Q: What does r²SCAN give for the (100) facet of orthorhombic Ba1 Ca1 Ga4 O8 (space group Imm2, orthorhombic)?
A: The specific surface energy is 1.16 J/m².